Simulation summary

Task: estimate the ωB97M-V/SMD//B3LYP-D4 result for the rupture of the Hf–N linkage of Hf(OH)3-NHHf(OH)3, a molecular model of the oxidised hafnium nitride surface, by the F⁻ anion in aqueous medium (microsolvated by 3 extra waters, 1 mol/L etchant, metal binds the entering ligand first) (remark: this method missed its lab check; the metal has fewer neighbors than in many solids, so may react far more easily than its film; the metal may hold too few waters; ωB97M-V's barriers on metals are below measured ones; forms with a further bridge, which can be much lower, were left out).
Answer: overall free-energy barrier ΔG‡ (25 °C, largest climb from the reactants or any earlier minimum) 87.0 kJ mol⁻¹ and log10 of the Eyring rate constant per bond (s⁻¹) at 25 °C and 1 M etchant -2.4

Q: What does r2SCAN+SOC + Boltzmann transport give for HfIr3 in Pm-3m (remark: the same calculation in r2SCAN missed its lab check)?
A: The resistivity due to electron-phonon scattering at 295 K is 13.1 μΩ cm, the resistivity due to electron-phonon scattering at 373 K is 16.8 μΩ cm and the resistivity due to electron-phonon scattering at 673 K is 30.7 μΩ cm.